1. Ca1 Ga2 (P6/mmm): DFT-r2SCAN (remark: doubtful: it relaxed to a cell whose proportions differ from the given one's by over 8%) DOS near EF (about ±0.2 eV) 0.438 states/eV per atom, Fermi-surface average of vF 5.934 10⁵ m/s
2. Cu2 O6 Si1 Zr1 (R3): MACE-MPA-0 (machine-learned potential) mean atomic volume 11.0 A^3/atom
3. NaScMn4As4 (C2/m), -1% biaxial strain in the (010) plane: DFT-PBEsol mean atomic volume 15.4 A^3/atom
4. Bi2 Cu1 Li1 S6 (R3), +2.4% biaxial strain in the (0001) plane: DFT-PBEsol DOS near EF (about ±0.2 eV) 0.680 states/eV per atom, energy difference ΔE with respect to the unstrained lattice 4.730 meV atom⁻¹, average in-plane stress (tensile positive) 1.549 GPa
5. O4 Ti1 V1 (Pmn2_1), +1.5% biaxial strain in the (001) plane, other dimensions held: DFT-PBE magnetic moment 0.17 μB/atom
6. Ti2TaMoSe8 (Pmm2): rev-vdW-DF2 formation enthalpy -0.88 eV per atom
7. Hf1 O4 V1 (Pc), -3% biaxial strain in the (001) plane: DFT-HSE06 magnetic moment 0.17 μB/atom
8. Al1 Ga5 N6 (Cm): GFN1-xTB (tight binding) shear modulus (VRH average) 52.12 GPa, polycrystalline Young's modulus (Hill) 132.7 GPa, polycrystalline Poisson's ratio ν (Hill average) 0.273, empirical-model Hv 7.870 GPa, polycrystalline longitudinal sound velocity 5.811 km/s, aggregate shear-wave velocity VS 3.245 km/s